ordered Ba1.5Sr0.5GeO3 in P-3m1 | DD-RSH-CAM+SOC | theoretical minimum direct band gap 4.010 eV
Cd2HgSSe2 in P-3m1 | HSE12s | theoretical energy gap 0.00 eV
Au2Gd2In in P4/mbm | DFT-PBEsol | magnetic moment 2.86 Bohr magnetons per atom
rhombohedral CuO2Sc | DFT (r2SCAN) | me* 0.70 m_e
AuIn5Sb6 in C222 | DFT-PBEsol | atomic volume 33.6 Å³/atom
CuIn2Ni2Pd in Cmmm | DFT (r2SCAN) | density 8.396 g/cc | mean nearest-neighbor separation 2.597 Å | lattice parameter along the a axis 5.200 Å | lattice constant b 8.900 Å | lattice parameter c 4.418 Å | average distance from the Cu site to its 6 nearest neighbors 2.585 Å
Zr3Bi2Sb in Cmcm, -4.5% uniaxial strain along [010], other dimensions held | hybrid DFT (HSE06) | theoretical energy gap 0.00 eV
Co4PtPd2Ni3 in P4mm | PBEsol+SOC | density of states within about 0.2 eV of the Fermi energy 1.327 states/eV per atom | largest single-site spin moment (m_max) 1.818 μB | maximum absolute local orbital moment 0.101 μB
KBaP in F-43m, +1.2% biaxial strain in the (110) plane | DFT-PBEsol | me* 0.25 m_e
HHoTe in P-6m2 | BEEF-vdW (remark: not the ground state) | atomic volume 20.4 Å³/atom
In2Ni2Pd in P3m1 | MACE-MPA-0 (machine-learned potential) | atomic volume 17.0 Å³/atom
Hf2S4Se2Ti in Cm, under biaxial strain of +1% in the (001) plane | rev-vdW-DF2 | atomic volume 22.3 Å³/atom